{"compound": "ethylenediamine-assisted hydrolysis of the Si–C bond in the low-k organosilicate cluster model Si(OH)₂F–CH₃ in aqueous solution", "system": "plus 3 explicit H2O, etchant conc. 1 M, proceeding associatively", "method": "ωB97M-V/C-PCM//B3LYP-D4", "remark": "this method missed its lab check", "Gibbs free energy barrier at 25 °C (largest rise from the reactants or any preceding minimum) [kJ/mol]": 130.1, "common logarithm of the transition-state theory (TST) rate per bond per second in 1 molar etchant at 25 °C": -10.0}
{"compound": "reaction Ni(iPr-dad)2(g) + 1/2 [AlCl3]2(g) + 3/2 H2(g) → NiAl(s) + 2 iPr-dad(g) + 3 HCl(g)", "system": "iPr-dad: 1,4-diisopropyl-1,4-diazabutadiene", "method": "RPBE//rev-vdW-DF2", "remark": "this method missed its lab check, putting depositions too far uphill", "ΔE_rxn (electronic) [eV]": 1.77, "reaction free energy at 200 °C with each gas at 1 bar [eV]": -0.11, "reaction free energy at 300 °C with each gas at 1 bar [eV]": -0.48, "reaction free energy at 400 °C with each gas at 1 bar [eV]": -0.85}
{"compound": "bixbyite yttrium oxide", "system": "defect pair of Al substituting for Y and N substituting for O, q = -1, point group C1", "method": "PBEsol at r2SCAN's lattice", "⟨d(Al–O)⟩ over 3 O neighbors of the defect Al [angstrom]": 1.913, "N–Al bond length at the defect [angstrom]": 1.931}
{"compound": "amorphous Ga-Zn-O with Ga:Zn = 5:1", "system": "O atom (bonded to 1 Ga and 2 Zn; 3.96 Å from the defect) at an O vacancy holding one H (charge -1; as H on metal; the missing O was bonded to 3 Ga; nearest metals Ga at 1.6 Å, Ga at 1.7 Å, Ga at 2.1 Å, Ga at 3.2 Å and Ga at 3.6 Å)", "method": "r2SCAN meta-GGA", "remark": "not checked against measurements; a learned potential made the glass; metals trap two of the electrons; without the cell's charged background, about 0.2 eV higher per unit of positive charge; with the core hole its sign may differ", "initial-state O 1s core-level binding energy shift relative to the O average in the defect-free film [eV]": -0.27, "O 1s binding energy shift in the initial-state approximation, relative to the same atom without the defect [eV]": 0.01}
{"compound": "reaction SiH₂Cl₂* → SiH₂Cl* + Cl* on Si-terminated NiSi₂(111) precovered with 1.7 PF₃ per nm²", "system": "cell cross-section 1.15 nm^2", "method": "RPBE//rev-vdW-DF2", "remark": "any barrier to entering the layer is left out; only an estimate, as no saddle converged", "E_TS relative to the gas-phase reactant [eV]": 0.95}
{"compound": "initially bare TiN(100), then modified (N replaced by O: 5.6 per nm²)", "system": "recoil ejection of TiO from the surface, kick along the outward normal to the group TiO as a whole with ligands that it shared with its neighbours, which has 3 Ti-N, 1 Ti-O and 4 O-Ti bonds to the surface and whose Ti lies 0.27 Å below the highest atom, 0.71 nm² cell at 0 K, one trajectory after a recoil of 11.17 eV", "method": "r2SCAN molecular dynamics", "maximum atomic displacement in the slab as the TiO clears the surface [angstrom]": 0.21}
{"compound": "H-terminated Si(100)-(2×1) (one H per dimer atom) after addition of 2.5 HF per nm²", "system": "recoil ejection of H from the surface, individual trajectory of hydrogen recoiling perpendicularly outward from 0.31 Å below the slab's highest atom, initial kinetic energy 3.707 eV, 1 H–Si bond to the surface, 0 K, 1.18 nm² cell", "method": "r2SCAN molecular dynamics", "surface-normal KE of H (t = 2.14 fs) [eV]": 2.58, "surface-normal KE of H (t = 4.96 fs) [eV]": 1.15, "surface-normal KE of H (t = 9.24 fs) [eV]": 0.50, "surface-normal KE of H (t = 15.34 fs) [eV]": 0.25}
{"compound": "non-crystalline Ga₂O₃", "system": "Ga atom (bonded to 4 O; 3.94 Å from the defect) at interstitial H (charge -1; as a hydroxyl; nearest metals Ga at 2.4 Å, Ga at 2.5 Å, Ga at 2.7 Å, Ga at 2.9 Å and Ga at 3.2 Å)", "method": "r2SCAN meta-GGA", "remark": "not checked against measurements; a learned potential made the glass; metals trap two of the electrons; includes a lasting rearrangement of the glass; without the cell's charged background, about 0.2 eV higher per unit of positive charge; with the core hole its sign may differ", "initial-state Ga 1s core-level binding energy shift relative to the Ga average in the defect-free film [eV]": 0.04, "Ga 1s binding energy shift in the initial-state approximation, relative to the same atom without the defect [eV]": 0.10}
{"compound": "CH₃CH(CH₃)OH* → CH₃C(CH₃)OH* + H* on Ru(0001) precovered with 1.3 cod nm⁻²", "system": "1.59 nm² cell, cod: 1,5-cyclooctadiene", "method": "harmonic transition-state theory on rev-vdW-DF2", "remark": "this method missed its lab check on clean surfaces' barriers; any barrier to entering the layer is left out; may be too fast, as any rise to the separated fragments isn't counted", "log10 of the unblocked reaction probability per gas-surface encounter at 300 °C (no blocking by the layer)": -3.8}
{"compound": "bare Al(111)", "system": "reaction N2H4 → NHNH2* + H* (dissociative adsorption), 1.10 nm² cell", "method": "r2SCAN+rVV10", "transition-state interatomic distance of the H–N bond broken in the reaction [angstrom]": 1.49, "lower bound on ν‡ (imaginary mode, absolute value) [1/cm]": 1213}
{"compound": "(0001) surface of β-Si₃N₄ covered with NH₂ (6.0 nm⁻²) and NH (6.0 nm⁻²)", "system": "reaction N-SiH2(NHtBu)* + NH2 → N-SiH(NHtBu)* + NH3 (hydrogen abstraction by a radical; following N-H* + SiH2(NHtBu)2 → N-SiH2(NHtBu)* + tBuNH2; the grafted Si is bonded to one NH of the surface), slab area 1.50 nm² per cell", "method": "HSE06-D3(BJ)//r2SCAN+rVV10 with a ωB97M-V cluster correction", "remark": "not checked against measurements", "E_act (adsorbed reactants → TS) [eV]": 0.23, "ΔE‡ relative to separated reactants [eV]": -0.02, "reverse barrier height measured from the adsorbed product state [eV]": 0.97, "overall activation energy (maximum energy increase from any state to any later state, including desorption) [eV]": 0.26}
{"compound": "clean (100) surface of MgO", "system": "surface Mg atom (bonded to 5 O, and to N of the adsorbate; 0.1 Å above the adsorbate-free surface's top heavy atom; one of 2 alike) beside intact adsorbed SiH2(NHtBu)2, θ = 0.71 nm⁻²", "method": "PBEsol ΔSCF on r2SCAN+rVV10 geometries", "remark": "its lab check passed, but had no case like this", "Mg 2p3/2 core-level shift with respect to the substrate line [eV]": 0.57}
{"compound": "the gas-phase ligand exchange NbHF4 + BH3 → NbH2F3 + BH2F", "method": "collision-limit rate theory on ωB97M-V//ωB97X-D3(BJ)", "remark": "not checked against measurements; no saddle was found, and the real rate may be far lower", "log10 rate constant (upper bound, cm3 molecule-1 s-1, 100 °C, high-P limit)": -11.8, "log10 rate constant (upper bound, cm3 molecule-1 s-1, 200 °C, high-P limit)": -11.1, "log10 rate constant (upper bound, cm3 molecule-1 s-1, 300 °C, high-P limit)": -10.7, "log10 rate constant (upper bound, cm3 molecule-1 s-1, 400 °C, high-P limit)": -10.4}
{"compound": "reaction Mo((CH3)3CN)(N(CH3)2)2* → Mo((CH3)3CN)(N(CH3)2)* + N(CH3)2* on Mo/N-terminated β-Mo2N(001)", "method": "harmonic transition-state theory on RPBE//rev-vdW-DF2", "remark": "the program warned about an electronic state; only an estimate, as no saddle converged", "200 °C forward rate constant, log10(k/s⁻¹)": 9.7, "300 °C forward rate constant, log10(k/s⁻¹)": 10.3, "400 °C forward rate constant, log10(k/s⁻¹)": 10.7, "log10(k_rev/s⁻¹) at 300 °C, per site at unit coverages": 5.4}
{"compound": "amorphous In-Ga-Zn oxide (In:Ga:Zn = 1:3:6)", "system": "O atom (bonded to 1 In, 1 Ga and 2 Zn; 3.20 Å from the defect) at interstitial H (charge -1; as H on metal; nearest metals Zn at 1.6 Å, In at 2.2 Å, Zn at 2.6 Å, Ga at 2.7 Å and Ga at 3.1 Å)", "method": "LAK on r2SCAN geometries", "remark": "such values missed their lab check; a learned potential made the glass; usually not the lowest form at this charge; includes a lasting rearrangement of the glass", "¹⁷O C_Q [MHz]": 3.24}
{"compound": "glassy GeS₂", "system": "reaction Ge-S + HBr → Ge-Br + H-S of one molecule with one Ge-S bond, one site chosen for a low-lying TS, d(Ge–S) = 2.21 Å, ∠Ge–S–Ge = 99°, 4 S on the attacked Ge, 2 Ge on the leaving S", "method": "r2SCAN+rVV10", "remark": "not checked against measurements; a learned potential made the glass", "energy of the pre-reaction complex relative to the gas-phase molecule and the bare glass [eV]": -0.46}
{"compound": "zinc oxide", "system": "defect pair of N substituting for O and Na substituting for Zn, lowest-energy configuration for each charge state", "method": "HSE06 hybrid DFT", "remark": "not checked against measurements", "lowest principal value of the force dipole tensor at defect charge q = +2, Fermi level at the top of the valence band (positive when it dilates the crystal) [eV]": 21.3, "P_2 (principal elastic dipole components ordered P_1 ≤ P_2 ≤ P_3, positive = expansive), q = +2, E_F = E_VBM [eV]": 22.7, "largest eigenvalue of the defect force-dipole tensor at charge +2, with the Fermi level at the valence band edge (positive when the defect expands the lattice) [eV]": 27.2}
{"compound": "cristobalite-like GeSe2", "space_group": "I-42d", "system": "interstitial Cl", "method": "DD-RSH-CAM", "remark": "this charge state isn't settled", "closest chlorine–germanium distance, charge state -3 [angstrom]": 2.31}
{"compound": "isolated Mg adatom on Au(100)", "method": "transition-state theory on r2SCAN+rVV10", "remark": "this method missed its lab check on barriers; the prefactor is assumed, and may be tenfold off", "atomic exchange rate per path, adatom with surface atom, at 25 °C [s⁻¹]": 6.2e+07, "atomic exchange rate per path, adatom with surface atom, at 100 °C [s⁻¹]": 6.2e+08, "atomic exchange rate per path, adatom with surface atom, at 250 °C [s⁻¹]": 8.6e+09, "atomic exchange rate per path, adatom with surface atom, at 400 °C [s⁻¹]": 3.7e+10}
{"compound": "SiH₂F(ads) → SiHF(ads) + H(ads) on NiSi(010) (Ni/Si termination, b < a < c)", "method": "harmonic transition-state theory on rev-vdW-DF2", "remark": "this method missed its lab check on barriers; the saddle has no imaginary mode on a rigid slab; the barrier may be too low, as DFT didn't follow the whole path", "log10(k_rev/s⁻¹) at 300 °C, per site at unit coverages": 6.7}
{"compound": "AlBr(CH₃CH(CH₂)CH₃)3(ads) on Al-terminated ZrAl₃(110) in the D0₂₃ structure", "method": "rev-vdW-DF2", "net QTAIM charge on the adsorbate [e]": -0.95, "ΔWF on adsorption, 2.45 nm² per adsorbate [eV]": 0.12, "highest-frequency harmonic mode of the adsorbate [1/cm]": 3015}
{"compound": "amorphous In-Zn-O with In:Zn = 1:5", "system": "H atom (of a hydroxyl; nearest O at 0.976 and 1.94 Å; its O has Zn at 2.06 Å (which has 4 O), Zn at 2.14 Å (5 O), Zn at 2.15 Å (4 O)) at interstitial H (charge -1; as a hydroxyl; nearest metals Zn at 2.4 Å, Zn at 2.5 Å, Zn at 2.7 Å, Zn at 2.8 Å and In at 2.8 Å)", "method": "HSE06 on r2SCAN geometries", "remark": "such values missed their lab check, which had only other elements; a learned potential made the glass; it may ionize in a larger cell; metals trap two of the electrons, and in HSE06 such forms are almost never as stable as charge +1; includes a lasting rearrangement of the glass", "C_Q (e²qQ/h) of ²H [MHz]": 0.260, "quadrupolar asymmetry": 0.03}
{"compound": "the aqueous cleavage of the Si-O bond of Si(CH3)2-O in the ring Si(CH3)2O(SiH2O)2 (a cluster model of a low-k organosilicate) by HF2⁻", "system": "3 further explicit waters, etchant at 1 mol/L, associative path", "method": "r2SCAN-D4/SMD//B3LYP-D4", "remark": "this method missed its lab check", "Gibbs free energy barrier at 25 °C (largest rise from the reactants or any preceding minimum) [kJ/mol]": 87.7, "common logarithm of the transition-state theory (TST) rate per bond per second in 1 molar etchant at 25 °C": -2.6}
{"compound": "reconstructed bare monoclinic HfO₂(001) with O then replaced by S at 2.8 per nm²", "system": "recoil ejection of S from the surface, 1.06 nm² slab at 0 K, outermost S launched along the outward normal, 2 bonds to substrate Hf", "method": "PBEsol on r2SCAN geometries", "remark": "not checked against measurements", "energy to remove a neutral S atom to infinity without relaxation [eV]": 7.96}